Calculated properties

DFT-PBEsol run on Ag2CaSnO4 (silver calcium tin oxide) (space group P2/m, monoclinic), constrained to the K2CaSnO4 lattice finished: N(E) within ~0.2 eV of E_F = 0.320 states/eV per atom
optB88-vdW run on MgZnGe (magnesium zinc germanide) (space group P6_3/mmc, hexagonal) (remark: doubtful) finished: N(E) within ~0.2 eV of E_F = 0.263 states/eV per atom
DFT (LDA) run on ScIrCoGe (scandium iridium cobalt germanide) (space group F-43m, cubic), at a pressure of 15 GPa finished: N(E) within ~0.2 eV of E_F = 0.531 states/eV per atom, avg. Fermi velocity v_F = 3.192 10⁵ m/s, spin polarization near the Fermi level = 15.56 %, highest spin moment of any atom = 0.754 μB
DFT (LDA) run on HfZrTiRuN4 (space group P2/m, monoclinic), +4.5% biaxial strain parallel to (001) finished: N(E) within ~0.2 eV of E_F = 0.768 states/eV per atom
DFT-PBEsol run on Au3Cu intermetallic (space group Pmmn, orthorhombic) finished: N(E) within ~0.2 eV of E_F = 0.312 states/eV per atom, Voigt–Reuss–Hill shear modulus = 25.03 GPa, polycrystalline Young's modulus (Hill) = 71.60 GPa, ν_VRH = 0.430, isotropic aggregate V_P = 3.444 km s⁻¹, transverse acoustic velocity v_T in polycrystalline form = 1.204 km s⁻¹
AM05 run on PdInF6 (space group P-1), -2.4% uniaxial strain along [100] (remark: doubtful: the average over energy may be far from the value at the Fermi level itself, and can even change the other way) finished: N(E) within ~0.2 eV of E_F = 0.607 states/eV per atom
MS-B86bl run on IrMoO5 (space group Amm2), at 2 GPa finished: N(E) within ~0.2 eV of E_F = 0.245 states/eV per atom
DFT (r2SCAN) run on IrAgZnGa intermetallic (space group F-43m, cubic) finished: N(E) within ~0.2 eV of E_F = 0.364 states/eV per atom, avg. Fermi velocity v_F = 8.555 10⁵ m/s, Voigt–Reuss–Hill shear modulus = 34.13 GPa, polycrystalline Young's modulus (Hill) = 95.89 GPa, elastic stiffness constant C11 = 180.2 GPa, elastic stiffness constant C12 = 162.2 GPa